Simulation summary

Ga2SbP (P-4m2) by SCAN => ΔH_mix relative to GaSb (F-43m) and GaP (F-43m) 80.68 meV atom⁻¹
GaInAs2 (P3m1), (11-20) slab, slab thickness = 8.3 Å by PET-OMat-S (machine-learned potential) => surface energy γ 0.4 J m⁻²